Calculated properties

W(110) on top of SrHfO₃(001)
functional: r2SCAN+rVV10 with HSE06 band edges
electron barrier height: 1.63 eV

P42/mnm TiO2(100) on Pnma PbCl2(101)
functional: r2SCAN+rVV10
work of separation W_sep: 0.477 J m⁻²
shortest interatomic distance across the interface: 2.52 angstrom
interfacial dipole: 0.172 eV

Fm-3m TiN(100) on Pm-3m SrTiO3(100)
functional: r2SCAN+rVV10
remark: this method failed a lab check: work of separation
work of separation W_sep: 1.57 J m⁻²

In0.625Ga0.375As/In0.25Al0.75As0.5625Sb0.4375 on InP(001)
functional: HSE06+SOC
conduction band offset of In₀.₂₅Al₀.₇₅As₀.₅₆₂₅Sb₀.₄₃₇₅ with respect to In₀.₆₂₅Ga₀.₃₇₅As: 1.04 eV
valence band offset of In₀.₆₂₅Ga₀.₃₇₅As with respect to In₀.₂₅Al₀.₇₅As₀.₅₆₂₅Sb₀.₄₃₇₅: -0.0922 eV
computed band gap of In₀.₆₂₅Ga₀.₃₇₅As: 0.536 eV
computed band gap of In₀.₂₅Al₀.₇₅As₀.₅₆₂₅Sb₀.₄₃₇₅: 1.49 eV

P212121 BaSiO3(001) on Pmc21 InGaN2(110) [wurtzite (10-10)]
functional: r2SCAN+rVV10
work of separation W_sep: 1.47 J m⁻²
shortest interatomic distance across the interface: 1.98 angstrom
interfacial dipole: -1.91 eV

tetragonal MgF₂(110) on tetragonal ScVO₄(100)
functional: r2SCAN+rVV10
work of separation W_sep: 0.919 J m⁻²
shortest interatomic distance across the interface: 2.01 angstrom
interfacial dipole: 0.0590 eV

bilayer BiOBr
functional: r2SCAN+rVV10
ideal work of separation: 0.308 J m⁻²
shear-mode force constant per unit area: 25.3 GPa/nm
interlayer gap d_gap (nucleus to nucleus): 2.60 angstrom

Re3Hf on amorphous HfO2
functional: DFT (r2SCAN)
remark: a learned potential made the glass
electrode work function (WF) after interface cleavage: 3.71 eV
work of adhesion Wad for rigid separation: 3.96 J m⁻²

hexagonal WSe₂(0001) on cubic C(111)
functional: r2SCAN+rVV10 with HSE06 band edges
conduction band offset of WSe₂ with respect to C: -2.50 eV

RuTa/amorphous Al₂O₃ interface
functional: DFT (r2SCAN)
remark: a learned potential made the glass; this method failed a lab check: effective work function on HfO₂
effective workfunction Φ_eff: 4.01 eV

ZnS₀.₅Te₀.₅/In₀.₁₈₇₅Al₀.₈₁₂₅P heterostructure (substrate: GaAs₀.₇₁P₀.₂₉(110))
functional: HSE06+SOC
valence band offset of ZnS₀.₅Te₀.₅ with respect to In₀.₁₈₇₅Al₀.₈₁₂₅P: 0.446 eV
computed band gap of ZnS₀.₅Te₀.₅: 2.21 eV
computed band gap of In₀.₁₈₇₅Al₀.₈₁₂₅P: 2.21 eV

orthorhombic InSbS₃(001) on rhombohedral RbTmS₂(101̄4)
functional: r2SCAN+rVV10 with HSE06 band edges
remark: 4f levels left out
valence band offset of InSbS₃ with respect to RbTmS₂: -0.369 eV
conduction band offset of InSbS₃ with respect to RbTmS₂: -1.40 eV

Ni(001) on top of NbN(110)
functional: r2SCAN+rVV10
work of separation W_sep: 3.60 J m⁻²
work of adhesion Wad (at most 2γ_metal): 3.60 J m⁻²
θc: 76.5 degrees
interface spacing: 1.96 angstrom

cubic Pt(111) on SnSe(100) (Pnma)
functional: r2SCAN+rVV10 with HSE06 band edges
remark: this method failed a lab check: a barrier's change between two metals on one substrate
electron barrier height: 0.336 eV
hole barrier height: 0.647 eV

Ta12Ni11B10 in P-6m2
functional: DFT (r2SCAN)
in-plane strain for the best match to the GaN(0001) substrate without symmetry breaking: 1.0 %
smallest commensurate supercell area on GaN(0001) with strain ≤ 2%: 35 Å²
misfit strain ε on the GaN(0001) substrate (optimal simple match with symmetry preserved): 1.0 %
epitaxial strain on GaN(0001) (best simple match): 1.0 %

trigonal MgI₂(0001) on rhombohedral Sr₂NI(0001)
functional: r2SCAN+rVV10
work of separation W_sep: 0.142 J m⁻²
shortest interatomic distance across the interface: 4.10 angstrom
interfacial dipole: 0.0400 eV